Calculated properties

At the GFN1-xTB (tight binding) level, Pb7 Se8 Sn1 in Fm-3m, cubic (-0.5% biaxial strain in the (001) plane) shows a volume of 25.2 Å³ per atom.